Simulation summary

RPBE ΔSCF on r2SCAN+rVV10 geometries gives a surface Ir atom (bonded to 9 Ir, and to Si of the adsorbate; 1.2 Å below the adsorbate-free surface's top heavy atom) beside reacted SiH2 (split into SiH (on Ir and O) and H (on Ir)) on Ir(111) with a quarter monolayer of O adsorbed at fcc hollows in a (2×2) pattern (coverage 0.98 per nm²) (remark: its lab check passed, but had no case like this; other products may be lower) an EB(Ir 4f7/2) (EF = 0, calibrated to one experimental line) of 60.50 eV and an Ir 4f7/2 chemical shift referenced to the substrate's own Ir 4f7/2 line of -0.31 eV.